DFT results

Crystal  Space group  System  Theory  Remark  Ionization potential [eV]
HfSnO₃  R3̄  freestanding sheet, 2 monolayers  HSE06@PBE  -  5.56
TiPtSe3Te  Pm  sheet, 1 layer  r²SCAN+rVV10  doubtful  4.96